Calculated properties

## Sn3Ge2SiN8 (R3m)
DSH results
theoretical band-gap energy: 2.29 eV

## C4H4O2 (P21), pressure: 0.5 GPa
HSE06+D3 results
theoretical minimum direct energy gap: 4.989 eV

## Hf4TaC5 (I4/m)
PBEsol results
minimum optical phonon frequency ω_min at the Γ point (imaginary modes negative): 150.6 cm^-1

## La3LuPt4Sn2 (Amm2)
PBEsol results
atomic volume: 23.0 Å³/atom